Calculated properties

At the HSE level, CuP2U (P4/nmm, No. 129) shows a density of states within about 0.4 eV of the Fermi level of 0.337 states/eV per atom, a spin polarisation near the Fermi level of 41.00 % and a largest spin moment on one atom of 1.889 μB.

Experiment gives Ni0.75Au0.25 (alloy, Fm-3m) a saturation moment per atom of 0.32 μB (quenched solid solution, from saturation magnetisation extrapolated to 0 K). According to GGA-PBEsol, Ni3Au (C2/m) has a magnetic moment of 0.4 μB/atom.

At the SevenNet-0 (machine-learned potential) level, Pb3SnO (Pm-3m) shows an elastic constant C11 of 69.93 GPa, an elastic constant C12 of 34.94 GPa, an elastic constant C44 of -2.48 GPa and a highest zone-centre vibration of the computed cell of 50.57 cm⁻¹.

At the HSE level, MgSeSnTe (P63mc, No. 186) shows an electron effective mass of 0.33 m_e.

At the LC-ωPBE level, CMgN2 (R-3m, No. 166) shows a calculated band gap of 10.5 eV.

According to r2SCAN+rVV10, a sheet of BSe has an ionization potential of 5.9 eV.

At the GGA-PBEsol level, CdMgSe2 (P4/mmm, No. 123) shows a volume of 21 Å³/atom.

According to SevenNet-0 (machine-learned potential), NNi2 (Pnnm, No. 58) (remark: doubtful: it relaxed to a cell whose proportions differ from the given one's by over 8%) has a volume of 9 Å³/atom.